Computed values

* InGaZnO<sub>4</sub> in the amorphous state, O atom (bonded to 1 In, 1 Ga and 2 Zn; to 1 Ga and 2 Zn without the defect; 1.94 Å from the defect) at an O vacancy (charge +2; the missing O was bonded to 2 In and 1 Zn; nearest metals Zn at 2.0 Å, In at 2.1 Å, In at 2.3 Å, Zn at 2.7 Å and Zn at 3.1 Å): DFT (r2SCAN) (remark: not checked against measurements; a learned potential made the glass; without the cell's charged background, about 0.2 eV higher per unit of positive charge; with the core hole its sign may differ) O 1s binding energy shift in the initial-state approximation, relative to the O mean in the pristine film 0.73 eV, O 1s binding energy shift in the initial-state approximation, relative to the same atom without the defect 0.36 eV